Computed values

| formula | symmetry | system | method | remark | result | lab value |
|---|---|---|---|---|---|---|
| (100)-oriented α-PbO2-type titanium(IV) oxide surface | - | 9.1 Å thick film | r²SCAN | - | EA 5.26 eV | TiO2 (phase not stated): electron affinity 4.1 eV (from conduction band minimum versus vacuum) |
| SnGeSi4O12 | C2 | - | PBE | - | effective mass of electrons 0.66 mₑ | - |
| ZrTiP₂Cl₂ | - | Ti-site Ga in a sheet, site fraction 1/6 | PBEsol | doubtful | ionization energy 5.96 eV | - |
| WMoO$_6$ | Pmn2$_1$, No. 31 | sheet, 2-layer slab | rev-vdW-DF2 | - | EA 7.81 eV | - |
| WMo$_3$S$_2$Te$_6$ | P$\bar{6}$m2, No. 187 | I at the S position, substituted fraction x = 1/6 | PBE | doubtful: it includes the strain energy of another functional's geometry | substitution energy 1.30 eV | - |
| Ta2CAl | R-3m | (11-20) surface, 9.2 Å film | PBEsol | - | DOS near E$_F$ (about ±0.2 eV) 0.556 states/eV per atom | - |
| Sb$_4$S$_3$Te$_3$ | - | Pb at the Sb position (site 2 of 2) in a sheet, substituted fraction x = 1/8 | optB88-vdW | doubtful | workfunction 5.75 eV | - |
| Na2ZnSe2 | Ibam | N substituting for Se, 25% N | PBE | - | a-axis lattice constant 6.442 angstrom; lattice constant b 11.44 angstrom; lattice constant c 5.981 angstrom; ⟨d$_{NN}$⟩ (dopant site, 2-fold coordination) 1.997 angstrom; ΔV$_{atom}$/V$_{atom}$ -9.965 % | - |
| Cd$_2$PI | P3m1, No. 156 | - | HSE06@PBE | - | calculated smallest valence-to-conduction band gap at the same k-point 0.854 eV | - |
| In$_2$SeS | P3m1, No. 156 | sheet, 1-layer | LDA | - | calculated smallest valence-to-conduction band gap at the same k-point 1.615 eV | - |
| potassium palladium(II) chloride (K$_2$PdCl$_4$) | P4/mmm, No. 123 | neutral Cl vacancy, pure-element reservoirs, 28-atom supercell | WC | doubtful: it includes the strain energy of another functional's geometry | formation enthalpy 2.63 eV | - |
| Cu$_3$Se$_2$ | Cm, No. 8 | - | PBEsol | - | DOS near E$_F$ (about ±0.4 eV) 0.568 states/eV per atom | - |